Calculated properties

[r2SCAN+rVV10] bare TiN(100), surface Ti atom (bonded to 5 N, and to F of the adsorbate; 0.1 Å below the adsorbate-free surface's top heavy atom; one of 2 alike) beside intact adsorbed CF2, coverage 0.86 per nm²: shortest Ti–N bond = 2.01 Å, d_max(Ti–N) = 2.24 Å, interatomic distance of the Ti-F bond (substrate to adsorbate) = 2.41 Å